Compound; Functional; Remark; Result
Pt₂B(0001)/LiTaO₃(112̄0); r²SCAN+rVV10; this method failed a lab check: work of separation; work of separation 1.23 J/m²
NaBr(100)/RbH(100); r²SCAN+rVV10; -; "work of separation 0.343 J/m²; shortest distance across 2.84 Å; interface dipole 1.88 eV"
P63/mmc V2AlC(0001) on R-3c GaF3(0001); r²SCAN+rVV10; this method failed a lab check: work of separation; work of separation 2.98 J/m²
CrO₂(100)/CuTe(001); r²SCAN+rVV10; -; "work of separation 0.371 J/m²; shortest distance across 3.07 Å; contact potential 1.88 eV"
LaOBr homobilayer; r²SCAN+rVV10; -; "work of separation 0.401 J/m²; shear stiffness 58.9 GPa/nm; gap between the layers' outermost nuclei 2.13 Å"
NaCl(100)/K₂HgO₂(001); r²SCAN+rVV10; -; "work of separation 0.358 J/m²; shortest distance across 2.98 Å; interface dipole 2.08 eV"
ε-GaSe(0001)/SbI₃(0001); r²SCAN+rVV10; -; "work of separation 0.199 J/m²; shortest distance across 3.75 Å; interface dipole -0.0398 eV"
Li₂O(111)/cubic GaN(111)A; r²SCAN+rVV10; -; "work of separation 2.69 J/m²; shortest distance across 1.86 Å; interface dipole -2.25 eV"
GaSb(110)/LaYO₃(001); r²SCAN+rVV10; -; "work of separation 1.40 J/m²; shortest distance across 1.92 Å"
bilayer SnP2S6; r²SCAN+rVV10; this method failed a lab check: work of separation; work of separation 0.242 J/m²
tetragonal ZrO₂(001)/4H SiC(112̄0); r²SCAN+rVV10; -; "work of separation 3.77 J/m²; shortest distance across 1.67 Å; interface dipole -0.260 eV"
Cr(110) on MgGa2O4(001) (spinel structure); r²SCAN+rVV10; this method failed a lab check: a work of adhesion's change between two substrates; "work of separation 1.58 J/m²; work of adhesion (at most twice the metal's surface energy) 1.58 J/m²; contact angle 120 degrees"